Calculated properties

We ran B3LYP-D4/C-PCM on SiGe oxide etching by aqueous HF plus H3O⁺ (cluster Ge(OH)F2-OSiH3, Ge-O bond broken) (with 3 extra water molecules treated explicitly, 1 mol L⁻¹ preassembled etchant, via an associative pathway) (remark: this method missed its lab check) and found that its Gibbs free energy increase at 25 °C between the two points that define the ωB97M-V barrier is 44.2 kJ mol⁻¹.

When the aqueous cleavage of the Ge-Ge bond of GeH-Ge at a corner of a ten-atom cage cut from germanium and capped with H, as on a (111) face (a cluster model of germanium) by HF (3 further explicit waters, etchant at 1 mol/L, dissociative path) is calculated with B3LYP-D4/C-PCM (remark: this method missed its lab check; ωB97M-V's barriers for Ge and SiGe are far above those from measured etch rates), the Gibbs free energy increase at 25 °C between the two points that define the ωB97M-V barrier is 180.2 kJ mol⁻¹.

We ran B3LYP-D4/C-PCM on the attack of aqueous F⁻, accompanied by NH4⁺, on SiGe (modeled by the GeH(OH)2-SiH3 cluster) with rupture of the Ge–Si bond (with 3 extra water molecules treated explicitly, 1 mol L⁻¹ preassembled etchant, via an associative pathway) (remark: this method missed its lab check; ωB97M-V's barriers for Ge and SiGe are far above those from measured etch rates) and found that its Gibbs free energy increase at 25 °C between the two points that define the ωB97M-V barrier is 155.2 kJ mol⁻¹.

When the aqueous cleavage of the Si-N bond of Si(OH)2F-NHSiH3 (a cluster model of silicon nitride) by water (helped by NH3) (3 further explicit waters, etchant at 1 mol/L, associative path) is calculated with B3LYP-D4/C-PCM (remark: this method missed its lab check; ωB97M-V's Si-N barriers are far below those from measured etch rates), the Gibbs free energy increase at 25 °C between the two points that define the ωB97M-V barrier is 42.6 kJ mol⁻¹.